Computed values

Crystal; Case; Functional; Result
the gas-phase protolysis TaBr5 + H2O2 → Ta(OOH)Br4 + HBr; -; ωB97X-D3(BJ); "Ta-Br distance (reacting bond in the first reactant) 2.46 Å; Ta-Br Mayer bond order (reacting bond in the first reactant) 1.15; Hirshfeld charge on the Ta in the first reactant 0.48 e; H-O distance (reacting bond in the second reactant) 0.97 Å; H-O Mayer bond order (reacting bond in the second reactant) 0.98"
pre-reactive complex for gas-phase ligand exchange between TaH2Br3 and AlH3 to form TaH3Br2 and AlH2Br; multiplicity: singlet; ωB97X-D3(BJ); "Ta-Br distance (bond that the reaction breaks) 2.43 Å; Ta-Br Mayer bond order (bond that the reaction breaks) 1.22; Al-H distance (bond that the reaction breaks) 1.72 Å; Al-H Mayer bond order (bond that the reaction breaks) 0.40; Ta-H distance (bond that the reaction forms) 1.89 Å; Ta-H Mayer bond order (bond that the reaction forms) 0.49"